Relaxed structures from a DFT study of these cases:
- a 2-atom Fe cluster on bare rutile TiO2(110)
- a single Fe adatom on bare rutile TiO2(110)
- a 3-atom Fe cluster on bare rutile TiO2(110)
- a 4-atom Fe cluster on bare rutile TiO2(110)
- a 5-atom Fe cluster on bare rutile TiO2(110)
- a 6-atom Fe cluster on bare rutile TiO2(110)

They can include metastable forms and reference structures, such as a clean host or a free molecule. Learned potentials proposed many of the starting structures, and made any amorphous part.

A slab (Fe3H12O78Ti36, net moment 8.6 μB), relaxed in rev-vdW-DF2 with the first 54 atoms held:
129
Lattice="10.9719 0 0 3.3121 10.4601 0 0 0 28.6" pbc="T T F"
H 0.693 0.504 2
H 3.074 2.247 2
H 5.455 3.991 2
H 7.836 5.734 2
H 10.216 7.477 2
H 12.597 9.221 2
H 6.2 1.511 2.433
O 2.484 1.582 2.391
O 4.865 3.325 2.391
H 8.581 3.255 2.433
H 10.962 4.998 2.433
O 7.245 5.068 2.391
H 2.371 6.741 2.433
O 9.626 6.812 2.391
H 4.751 8.485 2.433
O 12.007 8.555 2.391
H 7.132 10.228 2.433
O 3.415 10.298 2.391
O 6.676 0.872 3.001
O 9.057 2.615 3.001
O 11.438 4.358 3.001
O 2.846 6.102 3.001
O 5.227 7.845 3.001
O 7.608 9.588 3.001
Ti 0 0 4.27
Ti 5.486 0 4.27
O 9.032 0.152 4.27
O 4.321 1.591 4.27
Ti 2.381 1.743 4.27
Ti 7.867 1.743 4.27
O 11.413 1.895 4.27
O 6.701 3.335 4.27
Ti 4.761 3.487 4.27
Ti 10.247 3.487 4.27
O 2.821 3.639 4.27
O 9.082 5.078 4.27
Ti 1.656 5.23 4.27
Ti 7.142 5.23 4.27
O 5.202 5.382 4.27
O 11.463 6.822 4.27
Ti 4.037 6.973 4.27
Ti 9.523 6.973 4.27
O 7.583 7.125 4.27
O 2.871 8.565 4.27
Ti 6.417 8.717 4.27
Ti 11.903 8.717 4.27
O 9.964 8.869 4.27
O 5.252 10.308 4.27
O 6.676 0.872 5.538
O 9.057 2.615 5.538
O 11.438 4.358 5.538
O 2.846 6.102 5.538
O 5.227 7.845 5.538
O 7.608 9.588 5.538
O 2.404 1.729 6.322
O 4.782 3.471 6.327
O 7.16 5.212 6.318
O 9.554 6.965 6.317
O 11.926 8.702 6.313
O 3.335 10.446 6.316
Ti 1.19 0.848 7.472
Ti 3.577 2.61 7.487
Ti 5.973 4.352 7.492
Ti 8.367 6.11 7.458
Ti 10.761 7.864 7.52
Ti 13.088 9.57 7.529
O 8.644 0.702 7.57
O 4.738 1.027 7.595
O 11.022 2.437 7.58
Ti 9.078 2.607 7.616
O 7.121 2.776 7.582
O 2.432 4.176 7.579
O 9.501 4.513 7.589
O 4.817 5.921 7.566
O 11.884 6.253 7.606
O 7.193 7.666 7.572
Ti 5.244 7.836 7.616
O 3.301 7.999 7.586
O 9.571 9.413 7.59
O 5.673 9.742 7.596
Ti 6.679 0.867 7.685
Ti 11.45 4.352 7.738
Ti 2.858 6.09 7.685
Ti 7.624 9.581 7.738
O 0.028 0.002 8.874
O 2.406 1.744 8.898
O 4.776 3.479 8.899
O 7.151 5.218 8.893
O 9.515 6.95 8.867
O 11.931 8.718 8.859
O 6.674 0.886 9.583
O 9.06 2.615 9.57
O 11.467 4.335 9.61
O 2.889 6.055 9.582
O 5.259 7.806 9.57
O 7.624 9.582 9.61
Ti 0.044 0.006 10.676
Ti 2.408 1.737 10.688
Ti 4.768 3.465 10.69
Ti 7.166 5.221 10.682
Ti 9.505 6.935 10.657
Ti 11.851 8.649 10.757
Ti 7.898 1.841 10.893
Ti 4.166 6.936 10.893
O 9.104 0.147 10.963
O 11.485 1.865 11.035
O 9.052 5.072 11.031
O 11.403 6.791 10.955
O 7.595 7.062 11.04
O 2.916 8.598 10.957
O 9.945 8.784 10.964
O 5.272 10.349 11.026
O 4.342 1.619 11.071
O 6.681 3.349 11.065
Ti 10.286 3.473 11.092
O 2.881 3.614 11.077
Ti 1.683 5.218 11.084
O 5.236 5.322 11.073
Ti 6.442 8.723 11.092
Ti 8.822 10.454 11.085
O 9.082 2.545 12.13
O 5.191 7.857 12.13
O 6.857 0.709 12.182
O 11.463 4.364 12.176
O 2.772 6.289 12.181
O 7.645 9.577 12.176
Fe 13.36 8.135 12.836
Fe 11.81 10.237 12.837
Fe 12.734 9.295 14.628

A slab (Fe4H12O78Ti36, net moment 12 μB), relaxed in r2SCAN+rVV10 with the first 54 atoms held:
130
Lattice="10.9719 0 0 3.3121 10.4601 0 0 0 28.6" pbc="T T F"
H 0.693 0.504 2
H 3.074 2.247 2
H 5.455 3.991 2
H 7.836 5.734 2
H 10.216 7.477 2
H 12.597 9.221 2
H 6.2 1.511 2.433
O 2.484 1.582 2.391
O 4.865 3.325 2.391
H 8.581 3.255 2.433
H 10.962 4.998 2.433
O 7.245 5.068 2.391
H 2.371 6.741 2.433
O 9.626 6.812 2.391
H 4.751 8.485 2.433
O 12.007 8.555 2.391
H 7.132 10.228 2.433
O 3.415 10.298 2.391
O 6.676 0.872 3.001
O 9.057 2.615 3.001
O 11.438 4.358 3.001
O 2.846 6.102 3.001
O 5.227 7.845 3.001
O 7.608 9.588 3.001
Ti 0 0 4.27
Ti 5.486 0 4.27
O 9.032 0.152 4.27
O 4.321 1.591 4.27
Ti 2.381 1.743 4.27
Ti 7.867 1.743 4.27
O 11.413 1.895 4.27
O 6.701 3.335 4.27
Ti 4.761 3.487 4.27
Ti 10.247 3.487 4.27
O 2.821 3.639 4.27
O 9.082 5.078 4.27
Ti 1.656 5.23 4.27
Ti 7.142 5.23 4.27
O 5.202 5.382 4.27
O 11.463 6.822 4.27
Ti 4.037 6.973 4.27
Ti 9.523 6.973 4.27
O 7.583 7.125 4.27
O 2.871 8.565 4.27
Ti 6.417 8.717 4.27
Ti 11.903 8.717 4.27
O 9.964 8.869 4.27
O 5.252 10.308 4.27
O 6.676 0.872 5.538
O 9.057 2.615 5.538
O 11.438 4.358 5.538
O 2.846 6.102 5.538
O 5.227 7.845 5.538
O 7.608 9.588 5.538
O 2.408 1.731 6.292
O 4.786 3.476 6.283
O 7.16 5.218 6.293
O 9.542 6.959 6.31
O 11.923 8.705 6.312
O 3.334 10.451 6.308
O 8.645 0.699 7.538
Ti 1.265 0.879 7.459
O 11.025 2.453 7.542
Ti 3.615 2.646 7.505
Ti 5.956 4.327 7.526
Ti 8.304 6.075 7.466
Ti 10.719 7.83 7.455
O 3.294 7.999 7.546
O 9.569 9.416 7.54
Ti 13.127 9.592 7.456
Ti 6.681 0.855 7.582
O 4.757 1.016 7.575
Ti 9.093 2.594 7.57
O 7.147 2.755 7.582
O 2.406 4.196 7.567
Ti 11.435 4.357 7.625
O 9.5 4.499 7.56
O 4.794 5.94 7.553
Ti 2.866 6.108 7.565
O 11.879 6.254 7.556
O 7.187 7.681 7.562
O 5.676 9.733 7.573
Ti 5.243 7.834 7.665
Ti 7.624 9.578 7.679
O 2.384 1.712 8.823
O 4.775 3.486 8.769
O 7.17 5.245 8.828
O 9.55 6.975 8.868
O 11.92 8.709 8.874
O 3.317 10.443 8.866
O 6.728 0.772 9.545
O 2.829 6.175 9.532
O 9.168 2.555 9.56
O 11.373 4.393 9.582
O 5.222 7.843 9.566
O 7.64 9.559 9.573
O 6.771 3.323 10.614
O 2.785 3.623 10.629
Ti 9.548 6.99 10.646
Ti 3.329 10.43 10.643
Ti 2.339 1.704 10.662
Ti 7.974 1.704 10.7
Ti 4.782 3.479 10.711
Ti 7.233 5.245 10.684
Ti 12.634 5.299 10.737
Ti 11.926 8.709 10.651
O 4.245 1.532 10.925
O 5.321 5.427 10.938
O 9.055 0.102 11.024
O 11.394 1.808 11.03
O 9.15 5.148 11.031
O 11.48 6.853 11.025
Ti 4.088 7.031 10.978
O 7.671 7.122 10.984
Ti 6.466 8.728 11.037
O 5.207 10.292 10.972
Ti 8.849 10.427 10.997
Ti 10.3 3.495 11.121
O 2.843 8.576 11.051
O 10.035 8.84 11.061
O 6.508 1.124 12.124
O 8.874 2.744 12.106
O 11.664 4.201 12.14
O 3.039 5.84 12.099
O 5.263 7.808 12.119
O 7.623 9.626 12.125
Fe 6.837 3.205 12.585
Fe 2.728 3.751 12.604
Fe 4.632 2.178 12.789
Fe 4.932 4.772 12.791

A slab (Fe4H12O78Ti36, net moment 10 μB), relaxed in r2SCAN+rVV10 with the first 54 atoms held:
130
Lattice="10.9719 0 0 3.3121 10.4601 0 0 0 28.6" pbc="T T F"
H 0.693 0.504 2
H 3.074 2.247 2
H 5.455 3.991 2
H 7.836 5.734 2
H 10.216 7.477 2
H 12.597 9.221 2
H 6.2 1.511 2.433
O 2.484 1.582 2.391
O 4.865 3.325 2.391
H 8.581 3.255 2.433
H 10.962 4.998 2.433
O 7.245 5.068 2.391
H 2.371 6.741 2.433
O 9.626 6.812 2.391
H 4.751 8.485 2.433
O 12.007 8.555 2.391
H 7.132 10.228 2.433
O 3.415 10.298 2.391
O 6.676 0.872 3.001
O 9.057 2.615 3.001
O 11.438 4.358 3.001
O 2.846 6.102 3.001
O 5.227 7.845 3.001
O 7.608 9.588 3.001
Ti 0 0 4.27
Ti 5.486 0 4.27
O 9.032 0.152 4.27
O 4.321 1.591 4.27
Ti 2.381 1.743 4.27
Ti 7.867 1.743 4.27
O 11.413 1.895 4.27
O 6.701 3.335 4.27
Ti 4.761 3.487 4.27
Ti 10.247 3.487 4.27
O 2.821 3.639 4.27
O 9.082 5.078 4.27
Ti 1.656 5.23 4.27
Ti 7.142 5.23 4.27
O 5.202 5.382 4.27
O 11.463 6.822 4.27
Ti 4.037 6.973 4.27
Ti 9.523 6.973 4.27
O 7.583 7.125 4.27
O 2.871 8.565 4.27
Ti 6.417 8.717 4.27
Ti 11.903 8.717 4.27
O 9.964 8.869 4.27
O 5.252 10.308 4.27
O 6.676 0.872 5.538
O 9.057 2.615 5.538
O 11.438 4.358 5.538
O 2.846 6.102 5.538
O 5.227 7.845 5.538
O 7.608 9.588 5.538
O 2.403 1.728 6.302
O 4.784 3.471 6.306
O 7.164 5.216 6.302
O 9.548 6.956 6.288
O 11.926 8.703 6.282
O 3.332 10.45 6.29
Ti 1.169 0.851 7.453
Ti 3.584 2.594 7.461
O 2.428 4.185 7.539
Ti 5.974 4.365 7.46
O 4.816 5.929 7.539
Ti 8.395 6.099 7.457
O 7.195 7.685 7.544
Ti 10.748 7.865 7.5
Ti 13.095 9.554 7.507
O 8.626 0.709 7.557
Ti 6.7 0.882 7.577
O 4.739 1.021 7.556
O 11.016 2.45 7.562
O 7.125 2.765 7.558
O 9.51 4.502 7.578
Ti 2.852 6.081 7.571
O 11.901 6.244 7.572
Ti 5.256 7.836 7.596
O 3.315 7.987 7.578
O 9.548 9.424 7.563
Ti 7.615 9.576 7.584
O 5.672 9.727 7.558
Ti 9.076 2.603 7.682
Ti 11.456 4.347 7.669
O 0.032 0.018 8.816
O 9.521 6.942 8.817
O 11.914 8.714 8.766
O 2.408 1.746 8.857
O 4.776 3.482 8.865
O 7.145 5.216 8.857
O 6.666 0.929 9.545
O 2.906 6.002 9.538
O 9.059 2.608 9.58
O 11.482 4.33 9.575
O 5.327 7.78 9.572
O 7.547 9.615 9.576
Ti 2.407 1.751 10.642
Ti 4.78 3.478 10.65
Ti 7.147 5.199 10.643
Ti 9.465 6.909 10.648
O 2.938 8.561 10.632
Ti 0.099 0.027 10.651
Ti 5.43 0.04 10.708
Ti 4.117 6.907 10.707
Ti 11.919 8.704 10.681
O 9.931 8.841 10.66
O 9.146 0.175 10.925
O 11.398 6.771 10.894
O 4.344 1.615 11.027
Ti 7.875 1.783 10.989
O 11.492 1.895 10.991
O 9.041 5.05 10.983
Ti 1.676 5.153 10.967
O 5.212 5.334 11.037
O 7.554 7.048 11.03
O 5.321 10.363 11.021
O 6.671 3.326 11.06
Ti 10.263 3.47 11.056
O 2.886 3.616 11.068
Ti 6.444 8.702 11.14
O 6.901 0.581 12.125
O 9.089 2.545 12.134
O 11.438 4.412 12.128
O 2.653 6.37 12.119
O 5.034 7.973 12.131
O 7.836 9.448 12.128
Fe 3.005 8.394 12.599
Fe 9.924 9.012 12.614
Fe 11.784 7.326 12.778
Fe 12.093 10.041 12.797

A slab (Fe4H12O78Ti36, net moment 10 μB), relaxed in r2SCAN+rVV10 with the first 54 atoms held:
130
Lattice="10.9719 0 0 3.3121 10.4601 0 0 0 28.6" pbc="T T F"
H 0.693 0.504 2
H 3.074 2.247 2
H 5.455 3.991 2
H 7.836 5.734 2
H 10.216 7.477 2
H 12.597 9.221 2
H 6.2 1.511 2.433
O 2.484 1.582 2.391
O 4.865 3.325 2.391
H 8.581 3.255 2.433
H 10.962 4.998 2.433
O 7.245 5.068 2.391
H 2.371 6.741 2.433
O 9.626 6.812 2.391
H 4.751 8.485 2.433
O 12.007 8.555 2.391
H 7.132 10.228 2.433
O 3.415 10.298 2.391
O 6.676 0.872 3.001
O 9.057 2.615 3.001
O 11.438 4.358 3.001
O 2.846 6.102 3.001
O 5.227 7.845 3.001
O 7.608 9.588 3.001
Ti 0 0 4.27
Ti 5.486 0 4.27
O 9.032 0.152 4.27
O 4.321 1.591 4.27
Ti 2.381 1.743 4.27
Ti 7.867 1.743 4.27
O 11.413 1.895 4.27
O 6.701 3.335 4.27
Ti 4.761 3.487 4.27
Ti 10.247 3.487 4.27
O 2.821 3.639 4.27
O 9.082 5.078 4.27
Ti 1.656 5.23 4.27
Ti 7.142 5.23 4.27
O 5.202 5.382 4.27
O 11.463 6.822 4.27
Ti 4.037 6.973 4.27
Ti 9.523 6.973 4.27
O 7.583 7.125 4.27
O 2.871 8.565 4.27
Ti 6.417 8.717 4.27
Ti 11.903 8.717 4.27
O 9.964 8.869 4.27
O 5.252 10.308 4.27
O 6.676 0.872 5.538
O 9.057 2.615 5.538
O 11.438 4.358 5.538
O 2.846 6.102 5.538
O 5.227 7.845 5.538
O 7.608 9.588 5.538
O 2.405 1.731 6.306
O 4.782 3.481 6.291
O 7.164 5.218 6.283
O 9.543 6.956 6.292
O 11.921 8.704 6.307
O 3.333 10.447 6.309
O 8.637 0.69 7.541
Ti 1.232 0.863 7.451
O 11.02 2.443 7.538
Ti 3.619 2.66 7.461
Ti 6.023 4.339 7.512
Ti 8.303 6.098 7.517
Ti 10.701 7.785 7.462
O 9.556 9.415 7.544
Ti 13.094 9.573 7.451
Ti 6.697 0.833 7.611
O 4.757 1.027 7.557
Ti 9.098 2.612 7.572
O 7.127 2.743 7.58
O 2.421 4.19 7.561
O 9.51 4.493 7.572
O 4.804 5.948 7.56
O 11.892 6.25 7.574
O 7.186 7.698 7.568
Ti 5.223 7.819 7.579
O 3.292 7.997 7.554
Ti 7.619 9.609 7.591
O 5.676 9.75 7.553
Ti 11.446 4.351 7.668
Ti 2.867 6.09 7.674
O 4.747 3.474 8.823
O 7.157 5.223 8.767
O 9.568 6.975 8.824
O 2.381 1.73 8.865
O 11.933 8.72 8.866
O 3.327 10.454 8.874
O 9.147 2.538 9.534
O 5.176 7.891 9.539
O 6.716 0.761 9.575
O 11.461 4.322 9.569
O 2.858 6.106 9.571
O 7.606 9.674 9.567
Ti 2.374 1.738 10.641
O 6.698 3.274 10.62
O 7.622 7.163 10.621
Ti 11.948 8.703 10.642
Ti 3.331 10.451 10.647
Ti 7.938 1.677 10.73
Ti 4.733 3.421 10.668
Ti 7.16 5.219 10.706
Ti 9.588 7.019 10.672
Ti 6.41 8.781 10.717
O 9.178 5.144 10.927
O 5.143 5.294 10.929
O 9.09 0.126 11.028
O 4.251 1.564 11.024
Ti 10.322 3.474 10.98
O 2.813 3.565 10.979
Ti 1.686 5.227 11.034
O 11.511 6.874 10.974
Ti 4.023 6.982 10.987
O 2.889 8.606 11.049
O 10.072 8.875 11.033
O 5.232 10.312 11.019
O 11.435 1.833 11.055
Ti 8.828 10.457 11.116
O 6.616 1.101 12.126
O 8.883 2.849 12.1
O 11.424 4.374 12.117
O 2.902 6.07 12.119
O 5.438 7.584 12.109
O 7.7 9.341 12.115
Fe 6.801 3.176 12.596
Fe 7.519 7.261 12.594
Fe 8.443 4.967 12.789
Fe 5.877 5.47 12.791

A slab (Fe4H12O78Ti36, net moment 12 μB), relaxed in r2SCAN+rVV10 with the first 54 atoms held:
130
Lattice="10.9719 0 0 3.3121 10.4601 0 0 0 28.6" pbc="T T F"
H 0.693 0.504 2
H 3.074 2.247 2
H 5.455 3.991 2
H 7.836 5.734 2
H 10.216 7.477 2
H 12.597 9.221 2
H 6.2 1.511 2.433
O 2.484 1.582 2.391
O 4.865 3.325 2.391
H 8.581 3.255 2.433
H 10.962 4.998 2.433
O 7.245 5.068 2.391
H 2.371 6.741 2.433
O 9.626 6.812 2.391
H 4.751 8.485 2.433
O 12.007 8.555 2.391
H 7.132 10.228 2.433
O 3.415 10.298 2.391
O 6.676 0.872 3.001
O 9.057 2.615 3.001
O 11.438 4.358 3.001
O 2.846 6.102 3.001
O 5.227 7.845 3.001
O 7.608 9.588 3.001
Ti 0 0 4.27
Ti 5.486 0 4.27
O 9.032 0.152 4.27
O 4.321 1.591 4.27
Ti 2.381 1.743 4.27
Ti 7.867 1.743 4.27
O 11.413 1.895 4.27
O 6.701 3.335 4.27
Ti 4.761 3.487 4.27
Ti 10.247 3.487 4.27
O 2.821 3.639 4.27
O 9.082 5.078 4.27
Ti 1.656 5.23 4.27
Ti 7.142 5.23 4.27
O 5.202 5.382 4.27
O 11.463 6.822 4.27
Ti 4.037 6.973 4.27
Ti 9.523 6.973 4.27
O 7.583 7.125 4.27
O 2.871 8.565 4.27
Ti 6.417 8.717 4.27
Ti 11.903 8.717 4.27
O 9.964 8.869 4.27
O 5.252 10.308 4.27
O 6.676 0.872 5.538
O 9.057 2.615 5.538
O 11.438 4.358 5.538
O 2.846 6.102 5.538
O 5.227 7.845 5.538
O 7.608 9.588 5.538
O 2.407 1.744 6.281
O 4.778 3.461 6.281
O 7.17 5.22 6.296
O 9.544 6.961 6.31
O 11.922 8.705 6.31
O 3.324 10.446 6.296
Ti 8.32 6.079 7.443
Ti 13.147 9.587 7.443
Ti 1.259 0.911 7.464
Ti 5.922 4.297 7.465
O 4.808 5.949 7.528
Ti 10.74 7.825 7.466
O 9.563 9.411 7.55
O 5.675 9.722 7.545
O 8.645 0.703 7.56
Ti 6.71 0.838 7.614
O 4.767 1.015 7.581
O 11.016 2.457 7.569
Ti 3.589 2.606 7.556
O 7.13 2.755 7.591
O 2.405 4.195 7.562
Ti 11.437 4.36 7.601
O 9.499 4.509 7.568
Ti 2.879 6.081 7.619
O 11.892 6.263 7.558
O 7.187 7.679 7.554
Ti 5.248 7.838 7.611
O 3.295 7.993 7.565
Ti 7.618 9.59 7.603
Ti 9.069 2.604 7.685
O 2.399 1.671 8.774
O 4.774 3.543 8.774
O 7.154 5.26 8.849
O 3.328 10.417 8.85
O 9.546 6.965 8.876
O 11.906 8.711 8.876
O 7.616 9.548 9.55
O 6.755 0.767 9.569
O 9.078 2.606 9.578
O 11.394 4.439 9.56
O 2.878 6.115 9.553
O 5.246 7.829 9.572
Ti 10.931 0.013 10.624
Ti 7.209 5.19 10.623
Ti 9.56 6.936 10.649
Ti 11.889 8.727 10.649
O 4.401 1.612 10.685
Ti 2.426 1.654 10.71
Ti 4.743 3.549 10.711
O 2.771 3.59 10.687
O 11.39 1.822 10.846
O 6.755 3.376 10.83
Ti 12.586 5.226 10.824
Ti 8.82 10.402 10.818
O 9.032 0.096 11.039
Ti 7.836 1.758 11.023
Ti 10.258 3.412 11.014
O 9.11 5.104 11.031
O 11.47 6.845 11.035
Ti 4.013 7.045 10.97
O 7.669 7.099 11.02
O 2.812 8.561 11.016
Ti 6.429 8.591 10.971
O 9.983 8.818 11.038
O 5.35 5.397 11.132
O 5.133 10.261 11.126
O 6.47 1.048 12.121
O 9.064 2.596 12.107
O 11.665 4.155 12.114
O 2.983 5.94 12.11
O 5.235 7.828 12.114
O 7.499 9.718 12.104
Fe 4.736 2.054 12.7
Fe 2.433 3.145 12.699
Fe 2.825 0.483 12.886
Fe 4.345 4.716 12.889

A slab (Fe4H12O78Ti36, net moment 12 μB), relaxed in r2SCAN+rVV10 with the first 54 atoms held:
130
Lattice="10.9719 0 0 3.3121 10.4601 0 0 0 28.6" pbc="T T F"
H 0.693 0.504 2
H 3.074 2.247 2
H 5.455 3.991 2
H 7.836 5.734 2
H 10.216 7.477 2
H 12.597 9.221 2
H 6.2 1.511 2.433
O 2.484 1.582 2.391
O 4.865 3.325 2.391
H 8.581 3.255 2.433
H 10.962 4.998 2.433
O 7.245 5.068 2.391
H 2.371 6.741 2.433
O 9.626 6.812 2.391
H 4.751 8.485 2.433
O 12.007 8.555 2.391
H 7.132 10.228 2.433
O 3.415 10.298 2.391
O 6.676 0.872 3.001
O 9.057 2.615 3.001
O 11.438 4.358 3.001
O 2.846 6.102 3.001
O 5.227 7.845 3.001
O 7.608 9.588 3.001
Ti 0 0 4.27
Ti 5.486 0 4.27
O 9.032 0.152 4.27
O 4.321 1.591 4.27
Ti 2.381 1.743 4.27
Ti 7.867 1.743 4.27
O 11.413 1.895 4.27
O 6.701 3.335 4.27
Ti 4.761 3.487 4.27
Ti 10.247 3.487 4.27
O 2.821 3.639 4.27
O 9.082 5.078 4.27
Ti 1.656 5.23 4.27
Ti 7.142 5.23 4.27
O 5.202 5.382 4.27
O 11.463 6.822 4.27
Ti 4.037 6.973 4.27
Ti 9.523 6.973 4.27
O 7.583 7.125 4.27
O 2.871 8.565 4.27
Ti 6.417 8.717 4.27
Ti 11.903 8.717 4.27
O 9.964 8.869 4.27
O 5.252 10.308 4.27
O 6.676 0.872 5.538
O 9.057 2.615 5.538
O 11.438 4.358 5.538
O 2.846 6.102 5.538
O 5.227 7.845 5.538
O 7.608 9.588 5.538
O 2.379 1.72 6.304
O 4.782 3.469 6.3
O 7.165 5.215 6.309
O 9.546 6.957 6.305
O 11.935 8.706 6.3
O 3.349 10.457 6.31
Ti 3.533 2.585 7.44
Ti 5.971 4.311 7.45
Ti 10.776 7.845 7.43
O 4.808 5.928 7.528
Ti 8.351 6.107 7.459
O 7.195 7.668 7.532
O 9.574 9.419 7.533
Ti 13.162 9.617 7.517
O 8.626 0.701 7.551
Ti 1.178 0.836 7.577
Ti 6.695 0.841 7.598
O 4.746 1.015 7.55
O 11.014 2.455 7.58
Ti 9.081 2.614 7.636
O 7.119 2.768 7.558
O 2.426 4.193 7.56
O 9.503 4.511 7.563
O 11.889 6.257 7.572
Ti 5.236 7.809 7.551
O 3.304 7.989 7.558
Ti 7.623 9.595 7.574
O 5.691 9.729 7.582
Ti 11.443 4.353 7.673
Ti 2.868 6.084 7.653
O 2.431 1.756 8.831
O 11.902 8.703 8.835
O 14.272 10.441 8.845
O 4.78 3.501 8.851
O 7.153 5.227 8.861
O 9.531 6.964 8.862
O 6.671 0.869 9.542
O 9.05 2.624 9.544
O 5.266 7.748 9.511
O 7.692 9.536 9.533
O 11.439 4.369 9.567
O 2.885 6.094 9.56
Ti 4.766 3.504 10.627
Ti 7.167 5.223 10.636
Ti 9.547 6.948 10.637
Ti 11.887 8.7 10.618
Ti 2.438 1.775 10.667
Ti 6.473 8.634 10.658
O 5.35 10.33 10.713
Ti 0.064 0.054 10.841
Ti 7.773 1.77 10.827
O 8.969 0.091 10.945
O 11.543 1.943 10.906
O 4.365 1.664 10.965
O 6.7 3.38 10.991
Ti 10.278 3.481 10.999
O 2.895 3.641 10.977
O 9.053 5.09 11.021
Ti 12.621 5.225 11.028
O 5.27 5.364 11.035
O 11.427 6.832 10.978
Ti 4.028 6.9 10.964
O 7.609 7.081 10.992
O 2.768 8.508 11.005
O 9.964 8.797 11.015
Ti 8.818 10.443 11.062
O 6.726 0.861 12.082
O 9.141 2.441 12.105
O 11.444 4.341 12.107
O 2.86 6.104 12.109
O 5.106 8.063 12.082
O 7.526 9.655 12.119
Fe 5.694 9.981 12.696
Fe 9.587 0.651 12.777
Fe 3.477 9.139 12.817
Fe 0.671 0.571 13.979

A slab (Fe4H12O78Ti36, net moment 10 μB), relaxed in r2SCAN+rVV10 with the first 54 atoms held:
130
Lattice="10.9719 0 0 3.3121 10.4601 0 0 0 28.6" pbc="T T F"
H 0.693 0.504 2
H 3.074 2.247 2
H 5.455 3.991 2
H 7.836 5.734 2
H 10.216 7.477 2
H 12.597 9.221 2
H 6.2 1.511 2.433
O 2.484 1.582 2.391
O 4.865 3.325 2.391
H 8.581 3.255 2.433
H 10.962 4.998 2.433
O 7.245 5.068 2.391
H 2.371 6.741 2.433
O 9.626 6.812 2.391
H 4.751 8.485 2.433
O 12.007 8.555 2.391
H 7.132 10.228 2.433
O 3.415 10.298 2.391
O 6.676 0.872 3.001
O 9.057 2.615 3.001
O 11.438 4.358 3.001
O 2.846 6.102 3.001
O 5.227 7.845 3.001
O 7.608 9.588 3.001
Ti 0 0 4.27
Ti 5.486 0 4.27
O 9.032 0.152 4.27
O 4.321 1.591 4.27
Ti 2.381 1.743 4.27
Ti 7.867 1.743 4.27
O 11.413 1.895 4.27
O 6.701 3.335 4.27
Ti 4.761 3.487 4.27
Ti 10.247 3.487 4.27
O 2.821 3.639 4.27
O 9.082 5.078 4.27
Ti 1.656 5.23 4.27
Ti 7.142 5.23 4.27
O 5.202 5.382 4.27
O 11.463 6.822 4.27
Ti 4.037 6.973 4.27
Ti 9.523 6.973 4.27
O 7.583 7.125 4.27
O 2.871 8.565 4.27
Ti 6.417 8.717 4.27
Ti 11.903 8.717 4.27
O 9.964 8.869 4.27
O 5.252 10.308 4.27
O 6.676 0.872 5.538
O 9.057 2.615 5.538
O 11.438 4.358 5.538
O 2.846 6.102 5.538
O 5.227 7.845 5.538
O 7.608 9.588 5.538
O 2.403 1.734 6.305
O 4.782 3.476 6.309
O 7.165 5.22 6.304
O 9.556 6.965 6.299
O 11.918 8.693 6.292
O 3.335 10.446 6.295
Ti 1.179 0.846 7.433
O 8.634 0.707 7.531
Ti 3.584 2.607 7.466
O 2.423 4.18 7.55
Ti 5.998 4.346 7.452
Ti 8.39 6.128 7.454
Ti 13.078 9.523 7.487
Ti 6.705 0.856 7.556
O 4.744 1.027 7.555
O 11.018 2.445 7.557
O 7.128 2.768 7.555
Ti 11.445 4.359 7.617
O 9.504 4.495 7.578
O 4.812 5.929 7.559
O 11.892 6.242 7.584
O 7.193 7.682 7.559
Ti 10.75 7.852 7.554
O 3.308 7.99 7.587
O 9.557 9.426 7.561
Ti 7.598 9.59 7.583
O 5.672 9.738 7.563
Ti 9.083 2.595 7.663
Ti 2.876 6.075 7.66
Ti 5.248 7.818 7.699
O 0.021 0.021 8.835
O 9.53 6.937 8.824
O 11.934 8.736 8.798
O 2.406 1.738 8.867
O 4.779 3.482 8.868
O 7.142 5.211 8.861
O 6.699 0.917 9.518
O 7.56 9.622 9.544
O 9.062 2.559 9.576
O 11.471 4.319 9.561
O 2.896 6.029 9.56
O 5.27 7.812 9.582
Ti 2.403 1.726 10.643
Ti 4.776 3.5 10.645
Ti 7.143 5.212 10.636
Ti 3.405 10.423 10.612
Ti 5.478 0.076 10.685
Ti 9.526 6.888 10.673
O 9.923 8.812 10.672
Ti 11.9 8.748 10.754
Ti 1.691 5.142 10.891
O 11.428 6.78 10.918
O 2.933 8.603 10.854
O 4.341 1.617 10.996
Ti 7.919 1.81 10.98
O 11.5 1.86 10.99
O 6.671 3.328 11.028
Ti 10.305 3.467 11.042
O 2.883 3.588 11.043
O 9.035 5.038 10.956
O 5.221 5.325 11.027
Ti 4.066 7.004 11.017
O 7.6 7.032 10.978
O 5.301 10.341 11.024
O 9.21 0.174 11.113
Ti 6.482 8.693 11.057
O 6.823 0.603 12.069
O 9.072 2.598 12.127
O 11.46 4.384 12.094
O 2.693 6.271 12.135
O 5.248 7.845 12.115
O 7.809 9.457 12.104
Fe 9.674 8.958 12.661
Fe 12.069 7.345 12.768
Fe 11.723 9.986 12.883
Fe 11.154 8.499 14.529
